First-principles data

crystal	space group	system	theory	remark	result
otherwise H-passivated Si(001)-(2×1) surface	-	band of the rock of SiH3 bonded to Ge (4 modes per cell) at the reacting site after the step Si2H6(g) → SiH3* + SiH3* (at neighbouring atoms of two dimers in one row (bare Ge and bare Ge)), 2.4 nm² cell	rev-vdW-DF2	the product may have lower forms	harmonic wavenumber (intensity-weighted mean) 486 cm-1
gaseous AsF2Cl⁺	-	doublet, cation of: chlorodifluoroarsine	ωB97X-D3(BJ)	-	harmonic wavenumber (mode 1 of 6 in ascending order) 183 cm-1; harmonic wavenumber (mode 2 of 6 in ascending order) 229 cm-1; harmonic wavenumber (mode 3 of 6 in ascending order) 268 cm-1; harmonic wavenumber (mode 4 of 6 in ascending order) 472 cm-1; harmonic wavenumber (mode 5 of 6 in ascending order) 804 cm-1; harmonic wavenumber (mode 6 of 6 in ascending order) 819 cm-1
β-Si₃N₄(0001) with 6.0 NH₂/nm² and 6.0 NH/nm²	-	loss peak (mostly the antisymmetric N-H stretch of weakly hydrogen-bonded NH2 bonded to Si) in the infrared difference spectrum (after less before, reacting groups only, field normal to the surface, 20 cm-1 line width) of the step N-H* + SiMe3Cl → N-SiMe3* + HCl, 1.5 nm² cell	r2SCAN+rVV10	such values missed their lab check in r2SCAN+rVV10; the product may have lower forms	harmonic wavenumber 3598 cm-1
m-HfO₂	-	C_O-Mg_Hf associate, charge 0, at a 3-fold site of O, C1 symmetry, local vibrational mode: the only one, mainly a stretch of O-C	PBEsol at r2SCAN's lattice	its lab check passed, but had no case like this	harmonic wavenumber 1245 cm-1
α-Ge	-	C_Ge-Hᵢ associate, at the measured lattice, charge -1, C3v symmetry, local vibrational mode: the highest of 4, mainly a stretch of C-H	DFT (r2SCAN)	-	harmonic wavenumber 2913 cm-1; harmonic wavenumber (64-site cell, one k-point) 2900 cm-1; harmonic wavenumber (D in place of the defect's H) 2135 cm-1; harmonic wavenumber (¹³C in place of ¹²C at the defect's C) 2905 cm-1
α-cristobalite SiO2(101) with 4.9 single silanols per nm²	-	band of the Si-O stretch of O bonded to Hf and Si (mixed with the Hf-O stretch of O bonded to Hf and Si; one mode per cell) at the reacting site before the step Hf-O-H* + SiCl4 → Hf-O-SiCl3* + HCl (earlier: HfCl4 binds at O-H and loses Cl as HCl, then H2O replaces the grafted group's Cl with OH, releasing HCl (three times)), 1.6 nm² cell	rev-vdW-DF2	such values missed their lab check in r2SCAN+rVV10	harmonic wavenumber 1020 cm-1
C	Fd3̄m	Al_C-Hᵢ associate, charge 0, Cs symmetry, local vibrational mode: the 2nd highest of 2	RPBE at r2SCAN's lattice	-	harmonic wavenumber 2128 cm-1
alpha-Al₂O₃	-	C_Al-Va_Al associate, charge -3, C3 symmetry, local vibrational mode: the highest of 2, 2-fold degenerate	DFT (r2SCAN)	its lab check passed, but had no case like this	harmonic wavenumber 1133 cm-1; harmonic wavenumber (from the fewer displacements used to compare functionals) 1135 cm-1; harmonic wavenumber (¹³C in place of ¹²C at the defect's C) 1102 cm-1
GaN(0001) slab with its topmost Ga atoms present as 75% Ga–OH and 25% Ga–H₂O	-	band of the O-H stretch of weakly hydrogen-bonded OH bonded to Ga (5 modes per cell), 1.0 nm² cell	r2SCAN+rVV10	the slab has an unscreened polarization field	harmonic wavenumber (intensity-weighted mean) 3668 cm-1; harmonic wavenumber with D in place of H 2670 cm-1
HfZrO4	Pc	interstitial H next to interstitial O, polar orthorhombic phase, Hf and Zr in alternate (001) planes, charge -1, at a 3-fold site of O, C1 symmetry, local vibrational mode: the highest of 3 found about its light atoms, mainly a stretch of O-H	RPBE at r2SCAN's lattice	further local modes may be missing; rough, as the stretch pulls hard on its neighbours	harmonic wavenumber 3116 cm-1
AlN(10-10), with one NH2 on each top Al and one H on each top N	-	band of the antisymmetric deformation of CH3 bonded to N (12 modes per cell) at the reacting site after the step N-H* + Hf(NMe2)4 → N-Hf(NMe2)3* + HNMe2, 0.9 nm² cell	r2SCAN+rVV10	noisy force constants; the product may have lower forms	harmonic wavenumber (intensity-weighted mean) 1473 cm-1; harmonic wavenumber with D in place of H 1062 cm-1
BN	F4̄3m	Hᵢ center, charge -1, C3v symmetry, local vibrational mode: the highest of 2, mainly a stretch of B-H	RPBE at r2SCAN's lattice	rough, as the stretch pulls hard on its neighbours	harmonic wavenumber 2416 cm-1
4H-SiC	P6₃mc	Mg_Si center, 4H polytype, charge -2, C3v symmetry, local vibrational mode: the 2nd highest of 4, mostly of atoms other than the defect's Mg, 2-fold degenerate, in a phonon gap	PBEsol at r2SCAN's lattice	its lab check passed, but had no case like this	harmonic wavenumber 692 cm-1
bare Ru(0001)	-	band of the antisymmetric Ru-O stretch of O bonded to three Ru (4 modes per cell) at the reacting site after the step O2 → O* + O* (O2 dissociates at its O-O bond), 1.0 nm² cell	DFT (PBEsol)	such values missed their lab check in r2SCAN+rVV10; the product may have lower forms	harmonic wavenumber (intensity-weighted mean) 426 cm-1
hydroxylated w-ZnO(0001) with a bridging OH density of 5.6 nm⁻²	-	band of the bend of OH bonded to Mo and Zn (the lower in wavenumber of 2 such; one mode per cell) at the reacting site after the step O-H* + MoO2Cl2 → O-MoO2Cl* + HCl, 1.1 nm² cell	r2SCAN+rVV10	such values missed their lab check in r2SCAN+rVV10; the slab has an unscreened polarization field; the product may have lower forms	harmonic wavenumber 516 cm-1